DFT results

Calculations on the band of the Si-O stretch of OH bonded to Si (mixed with the bend of OH bonded to Si; motion of the slab's own bonds; 5 modes per cell) at the reacting site before the step O-H* + RuCp2 → O-Ru(C5H5)* + CpH on α-cristobalite SiO2(101) with 4.9 single silanols per nm² (1.6 nm² cell) with DFT (PBEsol) (remark: not checked against measurements) yield an infrared intensity (per cell, field normal to the surface) of 300 km/mol.